Relaxed structures from a DFT study of Ti on Si's site at the Si core of the 90° Shockley partial in SiC (F-43m)

They can include metastable forms and reference structures, such as a clean host or a free molecule. Learned potentials proposed many of the starting structures, and made any amorphous part.

The defect in the dipole's cell (C288Si287Ti, charge -2), relaxed in r2SCAN:
576
Lattice="15.0888 -15.1411 0.0158 16.9147 15.1411 -0.0209 0 0 12.3218" pbc="T T T"
C 12.052 -10.418 0.01
Si 13.833 -9.777 0.009
C 8.444 -7.881 0.017
C 13.822 -7.886 0.007
Si 15.605 -7.251 0.006
C 15.646 -5.365 0.005
C 20.925 -5.378 0.005
Si 22.696 -4.784 0.022
Si 6.604 -4.682 0.013
Si 17.429 -4.729 0.003
C 22.752 -2.899 0.023
C 27.843 -2.919 0.007
C 6.422 -2.8 0.013
C 12.219 -2.831 0.001
C 17.541 -2.843 0.001
Si 2.866 -2.193 0.012
Si 14.045 -2.202 0.002
C 2.605 -0.304 0.031
C 14.302 -0.316 0.003
Si 0.803 0.323 0.004
Si 6.005 0.407 0.011
C 16.284 2.213 -0.002
C 27.264 2.156 0.005
Si 18.082 2.843 -0.005
Si 29.039 2.83 -0.006
Si 12.825 2.886 -0.002
C 18.157 4.736 0
C 23.55 4.685 0.029
C 12.866 4.757 0.004
Si 25.35 5.334 0.006
Si 14.631 5.371 0.002
Si 19.952 5.357 0.005
C 9.339 7.24 -0.004
C 14.636 7.252 0.006
C 19.968 7.256 0.003
Si 11.104 7.848 0.019
Si 16.402 7.885 0
Si 21.757 7.89 0.008
C 11.08 9.712 0.047
C 16.362 9.774 -0.004
C 21.73 9.79 -0.002
Si 12.826 10.352 0.005
Si 18.126 10.408 -0.007
C 18.023 12.299 -0.014
Si 14.467 12.906 -0.018
Si 10.913 0.469 0.133
Si 23.539 2.76 0.065
Si 24.52 -2.323 0.171
C 25.055 -0.499 0.606
Si 8.8 0.496 1.161
C 26.589 -0.495 1.316
C 13.048 -12.937 1.547
C 14.735 -10.407 1.549
C 20.024 -10.355 1.533
Si 16.502 -9.767 1.547
C 11.131 -7.893 1.549
C 16.489 -7.884 1.545
C 21.773 -7.879 1.537
Si 12.929 -7.254 1.549
Si 23.544 -7.294 1.549
Si 18.257 -7.244 1.543
C 12.971 -5.358 1.55
C 18.291 -5.366 1.543
C 7.559 -5.293 1.548
Si 9.396 -4.677 1.522
Si 14.774 -4.728 1.546
Si 20.063 -4.748 1.545
C 20.15 -2.866 1.539
C 9.521 -2.788 1.535
C 14.89 -2.839 1.549
Si 11.371 -2.173 1.542
Si 16.699 -2.202 1.54
C 22.172 -0.379 1.49
C 16.942 -0.316 1.526
Si 18.761 0.314 1.497
Si 30.169 0.311 1.512
C 3.25 2.235 1.534
C 13.651 2.217 1.541
C 18.964 2.203 1.528
C 8.448 2.319 1.464
Si 15.43 2.847 1.539
Si 20.793 2.808 1.533
Si 4.97 2.919 1.518
Si 10.203 2.938 1.522
C 15.498 4.737 1.542
C 20.849 4.713 1.543
C 26.243 4.666 1.539
C 10.22 4.79 1.536
Si 6.694 5.405 1.506
Si 11.991 5.375 1.543
Si 17.278 5.366 1.541
C 17.292 7.26 1.541
C 22.669 7.255 1.55
Si 13.748 7.868 1.547
Si 19.073 7.892 1.54
C 13.713 9.747 1.549
C 19.039 9.789 1.536
Si 15.461 10.393 1.537
Si 20.82 10.435 1.537
C 15.366 12.279 1.524
Si 17.104 12.93 1.525
C 16.881 14.821 1.519
Si 14.809 -12.294 1.55
Si 11.129 -9.805 1.552
Si 7.548 -7.226 1.559
C 23.54 -5.445 1.558
Si 25.289 -4.839 1.625
C 3.802 -2.808 1.567
Si 21.921 -2.268 1.553
Si 26.963 -2.331 1.555
Si 5.587 -2.134 1.567
C 11.763 -0.306 1.591
C 5.315 -0.243 1.61
Si 3.468 0.349 1.565
Si 13.508 0.323 1.56
Si 26.263 2.73 1.552
Si 22.654 5.333 1.568
C 11.988 7.24 1.556
C 25.262 -2.996 1.715
C 24.381 2.109 1.657
Si 23.917 0.235 1.869
C 9.096 -0.28 2.894
Si 8.631 -2.116 3.026
C 29.274 -0.338 3.011
Si 21.337 0.272 3.018
Si 27.397 0.264 2.964
Si 7.577 2.947 3.012
C 7.578 4.802 3.04
C 15.709 -12.926 3.09
Si 17.458 -12.282 3.093
C 12.049 -10.426 3.089
C 17.391 -10.399 3.087
Si 13.831 -9.781 3.088
Si 19.144 -9.752 3.082
C 8.444 -7.885 3.097
C 13.823 -7.891 3.087
C 19.128 -7.882 3.083
Si 15.605 -7.253 3.085
Si 20.892 -7.269 3.079
Si 10.242 -7.24 3.091
C 15.647 -5.367 3.085
C 20.902 -5.413 3.084
C 10.27 -5.327 3.085
Si 22.666 -4.843 3.091
Si 12.091 -4.709 3.092
Si 17.43 -4.729 3.083
Si 6.657 -4.634 3.091
C 22.675 -3.018 3.089
C 27.845 -2.905 3.102
C 12.199 -2.812 3.11
C 17.54 -2.846 3.08
C 6.646 -2.666 3.086
Si 2.856 -2.197 3.094
Si 14.043 -2.195 3.096
Si 19.324 -2.219 3.077
C 2.613 -0.304 3.089
C 14.307 -0.313 3.111
C 19.548 -0.331 3.056
Si 0.816 0.324 3.072
Si 10.874 0.343 3.087
Si 16.109 0.32 3.085
C 11.017 2.236 3.059
C 16.29 2.212 3.078
C 21.659 2.16 3.096
C 27.239 2.162 3.065
C 5.817 2.358 3.065
Si 12.795 2.849 3.075
Si 18.089 2.842 3.072
Si 29.028 2.819 3.061
C 12.849 4.733 3.083
C 18.162 4.738 3.078
C 23.546 4.684 3.129
Si 25.35 5.33 3.086
Si 9.343 5.395 3.071
Si 14.622 5.359 3.081
Si 19.958 5.36 3.083
C 14.63 7.243 3.085
C 9.337 7.25 3.081
C 19.978 7.267 3.08
Si 11.107 7.843 3.101
Si 16.398 7.88 3.081
Si 21.774 7.908 3.084
C 11.089 9.697 3.129
C 16.359 9.77 3.077
C 21.764 9.832 3.075
Si 12.825 10.355 3.094
Si 18.123 10.407 3.074
C 18.016 12.296 3.069
Si 14.461 12.915 3.056
Si 6.008 0.505 3.209
Si 23.528 2.761 3.185
Si 24.354 -2.347 3.267
C 23.847 -0.514 3.73
Si 8.105 0.506 4.246
C 22.306 -0.499 4.403
C 26.732 -0.383 4.548
C 8.436 2.319 4.546
C 13.034 -12.941 4.623
Si 14.803 -12.3 4.628
C 14.731 -10.412 4.629
C 20.026 -10.36 4.63
Si 11.148 -9.784 4.632
Si 16.499 -9.771 4.627
C 11.143 -7.884 4.628
C 16.486 -7.887 4.626
C 21.775 -7.879 4.62
Si 12.936 -7.251 4.627
Si 23.545 -7.284 4.636
Si 7.546 -7.229 4.637
Si 18.254 -7.248 4.623
C 12.978 -5.36 4.626
C 18.286 -5.373 4.624
C 23.542 -5.429 4.644
C 7.553 -5.299 4.633
Si 20.057 -4.761 4.622
Si 9.373 -4.669 4.625
Si 14.779 -4.73 4.626
C 20.137 -2.889 4.62
C 3.806 -2.828 4.625
C 14.9 -2.845 4.628
C 9.411 -2.739 4.632
Si 21.904 -2.325 4.611
Si 26.956 -2.274 4.632
Si 16.704 -2.202 4.621
Si 5.58 -2.144 4.626
C 16.945 -0.318 4.621
Si 3.415 0.337 4.645
Si 13.445 0.336 4.644
Si 18.742 0.318 4.604
Si 30.148 0.308 4.571
C 3.25 2.231 4.621
C 13.641 2.22 4.62
C 18.952 2.209 4.617
Si 15.428 2.844 4.617
Si 20.774 2.823 4.621
Si 26.333 2.808 4.638
Si 4.975 2.913 4.619
Si 10.197 2.896 4.597
C 15.496 4.735 4.621
C 20.842 4.724 4.627
C 26.277 4.71 4.623
C 10.215 4.764 4.608
Si 22.647 5.344 4.649
Si 6.696 5.402 4.592
Si 11.986 5.365 4.625
Si 17.278 5.364 4.619
C 11.987 7.233 4.638
C 17.291 7.257 4.62
C 22.666 7.262 4.63
Si 13.748 7.863 4.627
Si 19.072 7.887 4.62
C 13.715 9.739 4.628
C 19.038 9.783 4.614
Si 15.461 10.394 4.616
Si 20.818 10.424 4.614
C 15.365 12.285 4.603
Si 17.105 12.931 4.604
C 16.882 14.823 4.585
Si 25.298 -4.828 4.684
C 25.276 -2.976 4.74
Si 11.311 -2.159 4.653
C 5.16 -0.28 4.678
C 11.581 -0.272 4.692
C 24.554 2.142 4.742
Si 24.985 0.26 4.954
C 7.822 -0.283 5.96
Si 21.51 0.263 6.049
Si 8.329 -2.14 6.095
C 19.639 -0.335 6.102
C 29.356 -0.341 6.126
Si 27.562 0.263 6.082
C 21.69 2.162 6.138
C 5.871 2.259 6.143
Si 7.588 2.932 6.099
C 7.577 4.79 6.126
Si 9.344 5.384 6.147
C 18.028 12.299 6.146
Si 14.466 12.906 6.143
C 15.704 -12.927 6.17
Si 17.454 -12.282 6.171
C 12.053 -10.421 6.172
C 17.391 -10.396 6.167
Si 13.833 -9.779 6.17
Si 19.144 -9.738 6.161
C 8.443 -7.88 6.179
C 13.824 -7.888 6.168
C 19.134 -7.866 6.162
Si 15.607 -7.252 6.166
Si 20.902 -7.25 6.16
Si 10.244 -7.243 6.166
C 15.649 -5.367 6.166
C 20.925 -5.378 6.166
C 10.277 -5.333 6.153
Si 22.696 -4.784 6.182
Si 6.606 -4.693 6.173
Si 12.098 -4.718 6.163
Si 17.431 -4.729 6.164
C 22.752 -2.899 6.184
C 27.842 -2.919 6.168
C 6.527 -2.8 6.168
C 12.207 -2.829 6.162
C 17.545 -2.843 6.161
Si 2.875 -2.195 6.172
Si 14.044 -2.201 6.163
Si 19.337 -2.216 6.152
C 2.61 -0.307 6.191
C 14.3 -0.316 6.164
Si 0.806 0.322 6.164
Si 16.098 0.323 6.151
Si 6.049 0.362 6.175
C 16.283 2.213 6.158
C 27.263 2.156 6.166
C 11.072 2.34 6.152
Si 18.082 2.843 6.156
Si 23.539 2.76 6.226
Si 29.039 2.828 6.155
Si 12.828 2.892 6.16
C 18.157 4.737 6.161
C 23.549 4.685 6.19
C 12.868 4.761 6.165
Si 25.35 5.334 6.167
Si 14.632 5.373 6.163
Si 19.952 5.357 6.165
C 9.339 7.24 6.157
C 14.637 7.254 6.167
C 19.969 7.257 6.163
Si 11.104 7.848 6.18
Si 16.402 7.886 6.161
Si 21.759 7.891 6.168
C 11.08 9.712 6.208
C 16.363 9.775 6.157
C 21.733 9.794 6.158
Si 12.826 10.352 6.166
Si 18.129 10.409 6.154
Si 24.519 -2.324 6.332
Si 10.918 0.489 6.298
C 25.055 -0.5 6.767
Si 8.818 0.501 7.324
C 26.589 -0.495 7.477
C 9.416 -2.735 7.601
C 8.448 2.317 7.624
C 13.048 -12.938 7.707
Si 14.809 -12.295 7.71
C 14.735 -10.408 7.709
C 20.027 -10.363 7.689
Si 11.13 -9.806 7.712
Si 16.502 -9.768 7.707
C 11.133 -7.895 7.706
C 16.489 -7.885 7.706
C 21.773 -7.88 7.697
Si 12.931 -7.256 7.708
Si 23.544 -7.294 7.71
Si 7.547 -7.228 7.722
Si 18.258 -7.244 7.703
C 12.973 -5.36 7.706
C 18.292 -5.366 7.704
C 23.54 -5.445 7.719
C 7.553 -5.295 7.71
Si 9.375 -4.665 7.671
Si 14.777 -4.729 7.705
Si 20.063 -4.748 7.706
C 20.151 -2.866 7.7
C 3.823 -2.81 7.717
C 14.895 -2.841 7.704
Si 21.921 -2.268 7.714
Si 26.962 -2.331 7.716
Si 11.354 -2.156 7.686
Si 16.702 -2.202 7.699
Si 5.614 -2.143 7.733
C 22.172 -0.379 7.651
C 16.943 -0.316 7.686
Si 3.475 0.345 7.722
Si 13.509 0.324 7.722
Si 18.762 0.315 7.657
Si 30.168 0.311 7.671
C 3.256 2.231 7.693
C 13.652 2.218 7.702
C 18.964 2.204 7.689
Si 26.263 2.729 7.713
Si 15.431 2.848 7.701
Si 20.793 2.808 7.695
Si 4.978 2.908 7.675
Si 10.203 2.941 7.685
C 15.499 4.737 7.703
C 20.849 4.714 7.704
C 26.243 4.666 7.7
C 10.22 4.792 7.698
Si 22.654 5.333 7.729
Si 6.694 5.405 7.666
Si 11.992 5.376 7.705
Si 17.278 5.367 7.702
C 11.989 7.241 7.717
C 17.293 7.261 7.702
C 22.669 7.256 7.711
Si 13.749 7.869 7.708
Si 19.074 7.892 7.702
C 13.713 9.747 7.709
C 19.042 9.79 7.697
Si 15.462 10.393 7.697
Si 20.824 10.433 7.698
C 15.366 12.279 7.684
Si 17.104 12.93 7.683
C 16.881 14.821 7.678
Si 25.289 -4.84 7.786
C 5.329 -0.254 7.77
C 11.762 -0.3 7.751
C 24.381 2.109 7.818
C 25.261 -2.996 7.876
Si 23.917 0.235 8.03
C 9.093 -0.272 9.057
Si 27.398 0.264 9.124
C 15.709 -12.926 9.248
C 12.049 -10.426 9.25
C 17.391 -10.399 9.246
Si 13.831 -9.782 9.248
Si 19.144 -9.752 9.239
C 13.823 -7.891 9.247
C 19.128 -7.883 9.242
Si 15.605 -7.253 9.245
Si 20.892 -7.269 9.24
Si 10.241 -7.238 9.241
C 15.647 -5.368 9.245
C 20.902 -5.413 9.245
C 10.268 -5.322 9.223
Si 12.091 -4.708 9.244
Si 17.43 -4.729 9.243
C 12.201 -2.812 9.244
C 17.54 -2.846 9.24
Si 2.858 -2.196 9.247
Si 14.045 -2.195 9.245
Si 19.324 -2.219 9.238
Si 8.628 -2.105 9.179
C 2.612 -0.304 9.243
C 19.548 -0.331 9.217
C 29.275 -0.338 9.171
Si 0.815 0.324 9.229
Si 16.111 0.32 9.246
Si 21.337 0.273 9.179
C 11.018 2.237 9.221
C 16.291 2.212 9.239
C 27.239 2.162 9.226
C 5.816 2.359 9.228
Si 12.795 2.849 9.238
Si 18.089 2.842 9.234
Si 29.028 2.819 9.221
Si 7.576 2.951 9.17
C 12.849 4.734 9.244
C 18.163 4.738 9.239
C 7.576 4.806 9.2
Si 25.35 5.331 9.248
Si 9.342 5.396 9.234
Si 14.622 5.36 9.243
Si 19.958 5.36 9.244
C 14.63 7.244 9.246
C 9.337 7.251 9.243
C 19.979 7.268 9.242
Si 16.398 7.88 9.242
Si 21.774 7.909 9.247
C 16.359 9.77 9.238
C 21.764 9.833 9.239
Si 18.124 10.407 9.235
C 18.017 12.296 9.223
Si 14.461 12.915 9.217
Si 17.457 -12.282 9.251
C 8.443 -7.884 9.258
Si 22.666 -4.843 9.253
Si 6.658 -4.633 9.259
C 22.675 -3.018 9.25
C 27.846 -2.905 9.263
C 6.647 -2.665 9.262
C 14.311 -0.313 9.27
Si 10.875 0.345 9.253
C 21.659 2.16 9.257
Si 23.528 2.761 9.347
C 23.546 4.684 9.29
Si 11.107 7.844 9.263
C 11.089 9.697 9.29
Si 12.825 10.355 9.255
Si 24.354 -2.347 9.429
Si 6 0.506 9.371
C 23.847 -0.514 9.891
Si 8.088 0.52 10.401
C 22.306 -0.499 10.565
C 9.508 -2.777 10.699
C 26.732 -0.382 10.709
Si 30.148 0.308 10.731
C 8.434 2.33 10.702
C 16.883 14.824 10.744
C 13.033 -12.941 10.783
Si 14.803 -12.299 10.788
C 14.731 -10.411 10.789
C 20.023 -10.352 10.787
Si 11.147 -9.782 10.79
Si 16.499 -9.77 10.787
C 11.141 -7.88 10.783
C 16.486 -7.887 10.786
C 21.775 -7.878 10.781
Si 23.545 -7.283 10.798
Si 7.547 -7.227 10.8
Si 12.934 -7.249 10.785
Si 18.254 -7.248 10.783
C 12.976 -5.358 10.781
C 18.286 -5.373 10.784
C 23.543 -5.428 10.805
C 7.558 -5.294 10.796
Si 20.057 -4.761 10.783
Si 25.298 -4.828 10.845
Si 9.39 -4.674 10.778
Si 14.777 -4.728 10.785
C 20.136 -2.889 10.781
C 3.788 -2.826 10.777
C 14.897 -2.844 10.784
Si 21.903 -2.325 10.772
Si 26.957 -2.274 10.793
Si 11.338 -2.169 10.798
Si 16.702 -2.202 10.78
Si 5.555 -2.134 10.795
C 5.142 -0.269 10.836
C 11.592 -0.277 10.848
C 16.946 -0.317 10.782
Si 3.403 0.341 10.803
Si 13.449 0.335 10.804
Si 18.742 0.318 10.765
C 3.243 2.235 10.78
C 13.642 2.22 10.781
C 18.953 2.209 10.778
Si 15.428 2.844 10.778
Si 20.774 2.823 10.782
Si 26.334 2.808 10.799
Si 4.966 2.924 10.777
Si 10.195 2.896 10.758
C 15.497 4.735 10.782
C 20.842 4.724 10.788
C 26.277 4.71 10.783
C 10.216 4.765 10.77
Si 22.647 5.344 10.811
Si 6.695 5.403 10.753
Si 11.986 5.365 10.787
Si 17.278 5.364 10.78
C 11.987 7.233 10.799
C 17.291 7.257 10.781
C 22.666 7.263 10.792
Si 13.748 7.863 10.788
Si 19.072 7.887 10.782
C 13.715 9.739 10.788
C 19.036 9.782 10.775
Si 15.461 10.394 10.777
Si 20.815 10.426 10.776
C 15.365 12.285 10.763
Si 17.105 12.931 10.762
C 25.276 -2.976 10.901
C 24.554 2.142 10.902
Si 24.985 0.26 11.115
C 7.74 -0.186 12.119
Si 21.51 0.263 12.21
Si 27.563 0.263 12.242
C 15.702 -12.926 12.331
Si 17.45 -12.28 12.333
C 17.39 -10.394 12.329
Si 19.142 -9.735 12.323
C 19.133 -7.864 12.324
Si 10.245 -7.244 12.326
Si 20.902 -7.25 12.322
C 10.285 -5.34 12.313
Si 12.101 -4.718 12.324
Si 19.335 -2.216 12.313
Ti 8.364 -2.123 12.261
C 19.638 -0.335 12.263
C 29.357 -0.341 12.287
Si 16.098 0.323 12.312
C 21.69 2.161 12.299
C 5.847 2.289 12.305
C 11.068 2.327 12.313
Si 7.58 2.931 12.26
C 7.575 4.79 12.288
Si 9.343 5.384 12.308
